{"formula": "ZrSi2", "sg": "#63", "case": "C49 structure, axes c < a < b, in tension along [010], other stresses relaxed", "xc": "r2SCAN", "min. Zr-Si distance at max. stress (neighbors defined at zero strain) [Å]": 2.83, "largest separation of initially neighbouring zirconium and silicon atoms at the highest stress reached [Å]": 3.42, "min. Si-Si distance at max. stress (neighbors defined at zero strain) [Å]": 2.38, "largest separation of initially neighboring silicon atoms at the highest stress reached [Å]": 2.50}